Simulation summary

We ran a learned potential, on a structure that it relaxed and DFT didn't on Ti4AlN3 MAX phase (partner: Ni(111), face: (1 1 0)) and found that its work of adhesion to Ni(111) by a learned potential, on a structure that it relaxed and DFT didn't is 3.64 J/m², its wetting ratio with Ni(111) by a learned potential, on a structure that it relaxed and DFT didn't is 0.77 and its energy of the interface with Ni(111) by a learned potential, on a structure that it relaxed and DFT didn't is 1.76 J/m².